Task: estimate the r²SCAN result for RhSbS in Pmn21.
Answer: volume per atom 19.3 A^3/atom

Q: What does r2SCAN+rVV10 give for monoclinic C5H7NO in P21/c, No. 14?
A: The effective electron mass in the b direction is 1.5 m_e, the electron effective mass at 10° from the normal to the bc plane is 1.6 m_e and the electron effective mass in a direction tilted 10 degrees from the c axis is 16 m_e.

Q: What does r²SCAN give for trigonal CeAlSi2 in P-3m1, No. 164?
A: The formation enthalpy is -0.53 eV atom⁻¹.

Q: What does r²SCAN give for CrFeCoSi in F-43m?
A: The compression modulus is 249 GPa.

Q: What does r²SCAN give for ScPt4Zn3 in I4/mmm?
A: The density of electronic states at εF is 0.24 per eV per atom.

Task: estimate the r²SCAN result for tetragonal CaPd8Cu4 in I4/mmm, No. 139.
Answer: resistivity × MFP, worst axis 15.6 ×10⁻¹⁶ Ω m²

Task: estimate the r²SCAN result for hexagonal Sc7As3 in P63mc, No. 186.
Answer: density of electronic states at εF 0.47 per eV per atom

Task: estimate the r²SCAN result for monoclinic FeCo6Ga3 in P21/m, No. 11.
Answer: average Bader volume of Fe 10.6 Å³, average Bader volume of Co 11.7 Å³ and average Bader volume of Ga 11.8 Å³

Task: estimate the r²SCAN result for triclinic RbAu(SO4)2 in P-1, No. 2.
Answer: hole mass 8° off the a-axis 1.6 m_e, mh at 18° to [001] 6.1 m_e and mh* (18° from b*) 14 m_e

Task: estimate the r²SCAN result for orthorhombic V2PdPt3 in Pmm2, No. 25.
Answer: free-carrier plasma frequency 3.69 eV, root mean square (RMS) electron velocity on the Fermi surface 3.85 ×10⁵ m/s, figure of merit ρ0λ 16.0 ×10⁻¹⁶ Ω m², minimum plasma energy ħω_p 2.56 eV, maximum plasma frequency 4.66 eV and electrical resistivity times electron mean free path (ρ·λ) for transport along the best axis 11.8 ×10⁻¹⁶ Ω m²

Q: What does r²SCAN give for tetragonal HfGeAs in P4/nmm, No. 129?
A: The mean interband ε″ (800–2500 nm) is 19.

Q: What does r²SCAN give for Fe6Pd5Au in Immm?
A: The average Bader volume of Fe is 11.2 Å³, the average Bader volume of Pd is 16.2 Å³ and the average Bader volume of Au is 18.5 Å³.

Q: What does r²SCAN give for Sc8PSe4S3 in R-3m?
A: The shear modulus μ is 54.6 GPa, the elastic modulus (E) is 137 GPa, the ν is 0.26, the theoretical density is 4.34 g/cm^3, the bulk modulus B is 94.2 GPa and the A^U is 0.96.

Q: What does r²SCAN give for monoclinic K2Pd2US4 in C2/m, No. 12?
A: The volume per atom is 22.9 A^3/atom.

Task: estimate the r²SCAN result for orthorhombic YNi5Ga7 in Imm2, No. 44.
Answer: reflectivity (450 nm) 48 %, reflectivity (550 nm) 48 %, reflectivity (633 nm) 48 % and reflectivity (650 nm) 50 %

Q: What does r²SCAN give for TiNi4Si2 in P42/mnm?
A: The Ni–Si nearest-neighbor distance is 2.25 Å and the Ti–Si nearest-neighbor distance is 2.69 Å.